Calculated properties

Sn2ScY [Pmc21, #26] by r2SCAN meta-GGA -> unscreened plasma energy of free electrons 3.31 eV, least unscreened plasma energy over polarisations 1.83 eV, lowest plasmon 13.95 eV, sunlight absorbed by an opaque piece 51 %, daylight through a 10 nm film 28 %, width of hyperbolic range 0.20 eV
Rh5BaP2 [Immm, #71] by r2SCAN meta-GGA -> states at the Fermi level per eV per atom of its element (Ba 5d) 0.11, states at the Fermi level per eV per atom of its element (Rh 4d) 0.42, states at the Fermi level per eV per atom of its element (P 3p) 0.17
SrCa2(PO4)2 [R-3m] by r2SCAN meta-GGA -> energy above hull 21 meV/atom, cohesive energy 5.85 eV/atom, density 3.88 g/cm³
GdRbP2S6 [P-1, #2] by r2SCAN+rVV10 -> volume 24.2 Å³/atom
In2Pd2Y [P4/nmm, #129] by r2SCAN meta-GGA -> reflectance (450 nm) 41 %, reflectance (550 nm) 47 %, reflectance (633 nm) 61 %, reflectance (650 nm) 64 %
Ti4GaCN2 [P63/mmc] by r2SCAN meta-GGA -> formation energy -1.41 eV/atom
Ga2Co2La [Fmmm, #69] by r2SCAN meta-GGA -> electrons per atom (filled shells, La 5d) 2.3, band centre from the Fermi level (filled shells, La 5d) -2.40 eV, electrons per atom (filled shells, La 4f) 0.2, band centre from the Fermi level (filled shells, La 4f) -1.50 eV, electrons per atom (filled shells, Co 3d) 7.8, band centre from the Fermi level (filled shells, Co 3d) -1.97 eV
SnPdBa2 [R3m, #160] by r2SCAN+rVV10 -> volume 42.4 Å³/atom